Computed values

## a-WO₃ vs. a-SiO₂ substrate pair (the former modeling W native oxide with 4.1 OH/nm², the latter with 4.1 OH/nm²), initial uptake of tricarbonyl(trimethylenemethane)ruthenium after the inhibitor trimethoxy(propyl)silane (100 Pa; a layer with a one-molecule gap in each cell wherever it stays), gas-phase precursor at a pressure of 10 Pa
transition-state theory on optB88-vdW//r²SCAN+rVV10 (no better than guessing on published processes) results
remark: r2SCAN+rVV10 missed its lab check on sticking probabilities; first steps on ideal surfaces, not a film's selectivity; one patch of a glass that a learned potential made; the limits are for a further step that takes 1 s or no time; the reference surface relaxed to a lower form; the slab has a lower form; this approach missed its lab check on selectivity; uptake on oxidised W is rough
lower limit of log10 of the uptake rate on oxidised W over that on SiO2 (150 °C): -5.7
lower limit of log10 of the uptake rate on oxidised W over that on SiO2 (250 °C): -2.3
lower limit of log10 of the uptake rate on oxidised W over that on SiO2 (350 °C): -4.0
upper limit of log10 of the uptake rate on oxidised W over that on SiO2 (150 °C): 0.4
upper limit of log10 of the uptake rate on oxidised W over that on SiO2 (250 °C): 9.2
upper limit of log10 of the uptake rate on oxidised W over that on SiO2 (350 °C): 7.9